Calculated properties

| Formula | Space group | Functional | Remark | Result |
|---|---|---|---|---|
| trigonal La<sub>5</sub>O<sub>9</sub>Y | P3m1, No. 156 | GGA-PBEsol | - | compression modulus 127 GPa |
| monoclinic PbRb<sub>2</sub>Se<sub>4</sub>SnSr | Cm, No. 8 | GGA-PBEsol | doubtful | static ε<sub>r</sub> 13.9 |